Calculated properties

r2SCAN gives a substitutional Mg impurity at the Hf site (Mg$_{\mathrm{Hf}}$) in HfB$_{2}$ [P$\bar{3}$m1] (1/18 substitution) a density of states within about 0.4 eV of the Fermi level of 0.072 states/eV per atom.

BEEF-vdW gives neutral H at an interstitial site (H$_{\mathrm{i}}$) in FeNiAs [P31m] (27 atoms/cell) (remark: not the ground state) a density of states within about 0.4 eV of the Fermi level of 0.765 states/eV per atom, a spin polarisation near the Fermi level of -36.10 %, a net spin moment of the cell of 20.72 μB and a largest spin moment on one atom of 2.496 μB.

r2SCAN+D3(BJ) gives Ru$_{2}$CuO$_{6}$ [P4$_{2}$/mnm] a density of states within about 0.4 eV of the Fermi level of 0.567 states/eV per atom.

HSE06 predicts that a substitutional Hg impurity at the Au site (Hg$_{\mathrm{Au}}$) (next to 2 In, 4 Mg and 3 Y) in Mg$_{2}$Y$_{3}$Au$_{3}$In [Cm] (1/9 substitution) has a density of states within about 0.4 eV of the Fermi level of 0.517 states/eV per atom.

r2SCAN predicts that LaScRu$_{2}$O$_{6}$ [R3] has a density of states within about 0.4 eV of the Fermi level of 0.383 states/eV per atom, a spin polarisation near the Fermi level of -82.13 % and a largest spin moment on one atom of 0.821 μB.

MS1 gives Ta$_{3}$NbRh$_{12}$ [Im$\bar{3}$m] a density of states within about 0.4 eV of the Fermi level of 0.470 states/eV per atom and an energy of mixing from TaRh3 and NbRh3 in the Pm-3m structure of 0.224 meV/atom.

HSE06 predicts that a neutral missing As atom (V$_{\mathrm{As}}$) in Sc$_{3}$CAs [Cmcm] (30 atoms/cell) has a density of states within about 0.4 eV of the Fermi level of 0.519 states/eV per atom.

r2SCAN+SOC gives TiPtCu$_{4}$ [F$\bar{4}$3m] a density of states within about 0.4 eV of the Fermi level of 0.464 states/eV per atom.

PBEsol predicts that W substituting for Ir in Nb3Ir [Pm-3n] (1 in 8) has a density of states within about 0.4 eV of the Fermi level of 0.759 states/eV per atom.

PBEsol gives a substitutional Hg impurity at the Al site (Hg$_{\mathrm{Al}}$) in CsCl-type FeAl (dopant: Hg, 12.5%) a density of states within about 0.4 eV of the Fermi level of 1.123 states/eV per atom, a spin polarisation near the Fermi level of -57.59 %, a net spin moment of the cell of 6.602 μB and a largest spin moment on one atom of 0.868 μB.

vdW-DF-cx gives Cd$_{4}$Zr$_{3}$ScBi$_{4}$ [I$\bar{4}$2m] a density of states within about 0.4 eV of the Fermi level of 0.570 states/eV per atom.

HSE06 gives Pt$_{2}$Cu$_{13}$ [P$\bar{1}$] a density of states within about 0.4 eV of the Fermi level of 0.251 states/eV per atom.